First-principles data

LaAu$_2$In$_2$ (I4/mmm) by DFT-PBEsol => bulk modulus 91 GPa
V$_4$WFe (Cmmm) by DFT-PBEsol => bulk modulus 238 GPa
ordered Mg$_{0.25}$Cd$_{0.75}$Te (I$\bar{4}$2m) by PET-OMAD-S (machine-learned potential) => bulk modulus 38 GPa
Li2IrSb (F-43m) by WC => bulk modulus 104 GPa
Sr$_2$CaSnTe$_2$Se$_2$ (P2/m) by DFT-PBEsol => bulk modulus 43 GPa
Y$_2$PdZnAl$_4$ (Amm2) by PET-OMat-S (machine-learned potential) => bulk modulus 84 GPa
RbNa2BN2 (I4/mmm) by PBEsol+D3(BJ) => bulk modulus 53 GPa
La$_2$YGe (P4/mmm) by DFT-HSE06 => bulk modulus 47 GPa
ScTiCo$_4$Al$_2$ (P4/mmm) by MACE-MPA-0 (machine-learned potential) => bulk modulus 172 GPa
Rh5PtAu2Zn4 (I4/mmm) by PET-OMAD-S (machine-learned potential) => bulk modulus 196 GPa
HfCoZn (Cmcm) by DFT-HSE06 => bulk modulus 156 GPa
Zr$_2$RuRh (Fm$\bar{3}$m) by PET-OMAD-S (machine-learned potential) => bulk modulus 175 GPa
Fe2Ni3Au (P4/mmm) by DFT-r2SCAN (remark: doubtful: it relaxed to a cell whose proportions differ from the given one's by over 8%) => bulk modulus 183 GPa
NbW2Mo5 (I4/mmm) by PET-OMAD-S (machine-learned potential) => bulk modulus 256 GPa
Zn$_2$PtAg (P4/mmm) by DFT-PBEsol => bulk modulus 144 GPa
Ag6InSb (P-6m2) by DFT-PBEsol => bulk modulus 100 GPa
Mg2Pd2Ga (Immm) by PET-OMat-S (machine-learned potential) => bulk modulus 81 GPa
CaCu$_2$SiP (I4mm) by PET-OMat-S (machine-learned potential) => bulk modulus 92 GPa
Ag$_6$Al (C2/m) by MACE-MPA-0 (machine-learned potential) => bulk modulus 83 GPa
ZrGeO4 (I41/a), at 15 GPa by PET-OMAD-S (machine-learned potential) => bulk modulus 283 GPa [experiment: ZrGeO4 (I41/a) at ambient pressure: bulk modulus = 238 GPa]
LaTaN2S (P4mm) by PET-OMat-S (machine-learned potential) => bulk modulus 104 GPa
LiTaF$_6$ (C2/m) by DFT-PBEsol => bulk modulus 11 GPa
Zr2CuSn (P4/mmm) by DFT-HSE06 => bulk modulus 110 GPa
InAl$_2$NP$_2$ (Imm2) by DFT-PBEsol => bulk modulus 100 GPa